compound & symmetry & case & theory & remark & result \\
\hline
RbPbBr$_3$ & R-3c, #167 & - & LDA & - & direction-averaged hole mass m$_h$ (harmonic mean) 0.276 m₀ \\
GeTeF$_6$ & R-3, #148 & at 5 GPa & mTASK & - & direction-averaged hole mass m$_h$ (harmonic mean) 0.486 m₀ \\
BaCaSbH & P6$_3$mc, #186 & - & r²SCAN & doubtful & direction-averaged hole mass m$_h$ (harmonic mean) 1.205 m₀ \\
C2Cl4N3P & Cmcm & at 2 GPa & r2SCAN+D3(BJ) & - & direction-averaged hole mass m$_h$ (harmonic mean) 1.527 m₀ \\
LaAlF6 & Fm-3m & +2% uniaxial strain along [110] & EV93 & doubtful & direction-averaged hole mass m$_h$ (harmonic mean) 5.723 m₀ \\
KHg$_2$Cl$_5$ & Immm, #71 & - & vdW-DF-cx & doubtful: it relaxed to a cell whose proportions differ from the given one's by over 8% & direction-averaged hole mass m$_h$ (harmonic mean) 3.129 m₀ \\
Cs$_4$Pb$_2$Cl$_4$IBr$_3$ & Amm2, #38 & - & rSCAN & - & direction-averaged hole mass m$_h$ (harmonic mean) 0.445 m₀; median energy of optical transitions 7.451 eV \\
C$_{16}$H$_{24}$Br$_4$CuN$_2$ & C2, #5 & on the lattice of C16H24Cl4CuN2 & r²SCAN & doubtful & direction-averaged hole mass m$_h$ (harmonic mean) 4.744 m₀ \\
KNaCdSnS$_4$ & I-4, #82 & +1.5% shear strain between [100] and [001] & r²SCAN & - & direction-averaged hole mass m$_h$ (harmonic mean) 0.961 m₀; elastic strain energy 0.260 meV/atom; stress in shear 0.207 GPa \\
LaNbO$_4$ & I4$_1$/amd, #141 & - & r²SCAN & doubtful & direction-averaged hole mass m$_h$ (harmonic mean) 1.741 m₀ \\
C$_7$H$_5$NO$_5$ & P-1, #2 & -0.75% biaxial strain in the (001) plane & r2SCAN+D3(BJ)-ATM & - & direction-averaged hole mass m$_h$ (harmonic mean) 2.786 m₀ \\
ScOI & C2/m & - & LDA & - & direction-averaged hole mass m$_h$ (harmonic mean) 0.677 m₀ \\
Mg$_3$Cd$_2$ZnSe$_6$ & P-4m2, #115 & - & GLLB-SC & - & direction-averaged hole mass m$_h$ (harmonic mean) 0.481 m₀ \\
MoInO$_4$ & P-3m1, #164 & - & PBEsol & - & direction-averaged hole mass m$_h$ (harmonic mean) 2.112 m₀ \\
C$_4$I$_4$S$_3$ & P-1, #2 & - & LDA & - & direction-averaged hole mass m$_h$ (harmonic mean) 2.113 m₀ \\
In4SnTe4 & Pa-3 & - & rev-vdW-DF2 & - & direction-averaged hole mass m$_h$ (harmonic mean) 0.191 m₀ \\
C$_{13}$H$_9$BrN$_2$O$_2$Te & P2$_1$/c, #14 & - & LDA & doubtful & direction-averaged hole mass m$_h$ (harmonic mean) 5.894 m₀ \\
MgSnF$_6$ & P-31c, #163 & - & r²SCAN & doubtful & direction-averaged hole mass m$_h$ (harmonic mean) 5.464 m₀ \\
N & P6$_3$/mmc, #194 & +2% biaxial strain in the (0001) plane, other dimensions held & r2SCAN+D3(BJ) & doubtful & direction-averaged hole mass m$_h$ (harmonic mean) 3.303 m₀ \\
Ba$_3$In$_2$P$_4$ & C2/c, #15 & - & PBEsol & - & direction-averaged hole mass m$_h$ (harmonic mean) 0.374 m₀ \\
MgBeZn$_2$Se$_4$ & I-42m, #121 & - & r²SCAN & - & direction-averaged hole mass m$_h$ (harmonic mean) 0.374 m₀ \\
CClN & I4mm, #107 & - & LDA & doubtful & direction-averaged hole mass m$_h$ (harmonic mean) 1.833 m₀ \\
pyrite PtN$_2$ & - & -1.6% biaxial strain in the (001) plane & HSE06 & doubtful & direction-averaged hole mass m$_h$ (harmonic mean) 0.283 m₀ \\
Ga3AlP2SbAs & P1 & at 4 GPa & r²SCAN & - & direction-averaged hole mass m$_h$ (harmonic mean) 0.216 m₀ \\